Mg2IrCu3 (space group R-3m, no. 166) by r2SCAN → states at the Fermi level per eV per atom of its element (Ir 5d) 0.50, states at the Fermi level per eV per atom of its element (Cu 3d) 0.14
Ti6Co2Ir (space group Immm) by r2SCAN → volume 15.1 Å³/atom